First-principles data

[r2SCAN ΔSCF on r2SCAN+rVV10 geometries] α-cristobalite SiO2(101) with 4.9 single silanols per nm², surface O atom (bonded to Si, and to Ta of the adsorbate; 0.3 Å below the adsorbate-free surface's top heavy atom) beside the adsorbed product of the step O-TaCl4* + NH3 → O-TaCl3(NH2)* + HCl (earlier: TaCl5 binds at O-H and loses Cl as HCl), coverage 0.61 per nm² (remark: its lab check passed, but had no case like this; the product may have lower forms): BE(O 1s) relative to E_vac of the surface prior to adsorption (single-line experimental calibration) = 537.49 eV, O 1s binding energy shift relative to the substrate peak = -0.48 eV, O 1s initial-state shift vs. the substrate line = 0.47 eV, final-state relaxation term in BE(O 1s) − BE(substrate O 1s) = -0.95 eV
[r2SCAN ΔSCF on r2SCAN+rVV10 geometries] OH-terminated m-HfO2(001) (7.6 bridging OH nm⁻²), surface O atom (bonded to H and 2 Hf, and to Hf of the adsorbate; 0.1 Å above the adsorbate-free surface's top heavy atom) beside intact adsorbed HfCl4, adsorbate coverage of 0.95 per nm² (remark: its lab check passed, but had no case like this; partly dissociated, with a bond stretched by over 18%): BE(O 1s) relative to E_vac of the surface prior to adsorption (single-line experimental calibration) = 537.27 eV, O 1s binding energy shift relative to the substrate peak = 1.97 eV, O 1s initial-state shift vs. the substrate line = 1.01 eV, final-state relaxation term in BE(O 1s) − BE(substrate O 1s) = 0.96 eV